Simulation summary

rev-vdW-DF2 run on Mo(CH2CHCH2)Cp adsorbed on Mo(110) finished: net Bader charge on the adsorbate = -1.06 e, work function change on adsorption (one adsorbate per 1.12 nm²) = -1.07 eV, highest harmonic wavenumber of the adsorbate = 3141 cm-1
r2SCAN+rVV10 run on SiF2 adsorbed on silicon (100)-(2×1) with one OH and one H on every dimer, the OH groups lined up on the same side of the row, molecularly adsorbed at 0.85 per nm² (remark: at best metastable, as a reacted form is lower in r2SCAN+rVV10) finished: net Bader charge on the adsorbate = 0.00 e, vacuum level shift on adsorption = 0.49 eV
r2SCAN+rVV10 run on BMe3 adsorbed on amorphous SiO2 with 4.1 OH per nm², molecularly adsorbed at 0.69 per nm² (remark: one small patch, and a learned potential made the glass; the surface is metastable, as it has a lower form) finished: net Bader charge on the adsorbate = 0.03 e, vacuum level shift on adsorption = -0.06 eV
rev-vdW-DF2 run on Ru(CH2CHCHCH2)(PhEt) adsorbed on Ru(0001) precovered with 7.5 NH per nm², 1.59 nm² cell, PhEt: ethylbenzene finished: net Bader charge on the adsorbate = -0.48 e, work function change on adsorption = 0.01 eV, highest harmonic wavenumber of the adsorbate = 3099 cm-1
rev-vdW-DF2 run on WCl2 adsorbate on W(110) finished: net Bader charge on the adsorbate = -0.64 e, work function change on adsorption (one adsorbate per 1.14 nm²) = -0.27 eV, highest harmonic wavenumber of the adsorbate = 323 cm-1
rev-vdW-DF2 run on CuCp adsorbed on Cu(111) finished: net Bader charge on the adsorbate = 0.01 e, work function change on adsorption (one adsorbate per 0.9 nm²) = -0.30 eV, highest harmonic wavenumber of the adsorbate = 3158 cm-1
r2SCAN+rVV10 run on SiH2I2 adsorbed on the fluorinated α-Al2O3(0001) surface with a bridging F density of 15.3 nm⁻², molecularly adsorbed at 0.73 per nm² finished: net Bader charge on the adsorbate = 0.04 e, vacuum level shift on adsorption = 0.00 eV
rev-vdW-DF2 run on Ir(CH2CHCH2)2(CH2CCH2) adsorbate on Ir(111) finished: net Bader charge on the adsorbate = -0.18 e, work function change on adsorption (one adsorbate per 1.61 nm²) = -0.94 eV, highest harmonic wavenumber of the adsorbate = 3084 cm-1
rev-vdW-DF2 run on SiBrI on (131)-oriented C54 TiSi2 with a mixed Si/Ti terminating layer (crystal axes chosen so that a < b < c) (remark: a bond is so stretched that an adsorbate may be little more than its pieces; some starts fell apart, so it may be short-lived) finished: net Bader charge on the adsorbate = -0.88 e, work function change on adsorption (one adsorbate per 1.11 nm²) = 0.41 eV, highest harmonic wavenumber of the adsorbate = 378 cm-1
rev-vdW-DF2 run on MoNCl on β-Mo2N(001) with both Mo and N atoms in the terminating layer finished: net Bader charge on the adsorbate = -0.82 e, work function change on adsorption (one adsorbate per 1.08 nm²) = 0.37 eV, highest harmonic wavenumber of the adsorbate = 799 cm-1
rev-vdW-DF2 run on CCHCHCHCO adsorbate on Rh(111) finished: net Bader charge on the adsorbate = -0.68 e, work function change on adsorption (one adsorbate per 1.01 nm²) = -0.57 eV, highest harmonic wavenumber of the adsorbate = 3071 cm-1
r2SCAN+rVV10 run on O3 adsorbed on fluorinated monoclinic HfO2(001), with 7.6 bridging F per nm², coverage 0.95 per nm², intact (remark: one of several forms of this termination; the surface is metastable, as it has a lower form) finished: net Bader charge on the adsorbate = -0.07 e, vacuum level shift on adsorption = -0.37 eV
r2SCAN+rVV10 run on butanal adsorbed on bare TiN(100), molecularly adsorbed at 0.86 per nm² finished: net Bader charge on the adsorbate = -1.00 e, work function change on adsorption = 0.42 eV